First-principles data

Task: estimate the r²SCAN result for Al2NiS4 (space group P4_122).
Answer: electron mass (in the ab plane) 7.4 m_e and electron mass (along c) 3.0 m_e

Q: What does r²SCAN+rVV10 give for C16H24Cl2N2O4 (space group P-1)?
A: The electron mass (along a) is 7.0 m_e.

Q: What does r²SCAN give for NaAgAs2O6 (space group C2/c)?
A: The electron mass (normal to the ab plane) is 0.36 m_e, the electron mass (along a) is 0.52 m_e and the electron mass (along b) is 0.52 m_e.

Task: estimate the r²SCAN+U result for CsLaCoO4 (space group P21/m).
Answer: electron mass (along b) 16 m_e and electron mass (along a) 16 m_e